We ran HSE06 ΔSCF on r2SCAN geometries on an oxygen divacancy in rutile SnO$_2$ (charge +2, atom: Sn with 4 O at 2.05 to 2.06 Å, 2.1 Å from the defect) (remark: such values missed their lab check, which had only other elements) and found that its change in tin 3d binding energy from its perfect-crystal value is 0.66 eV.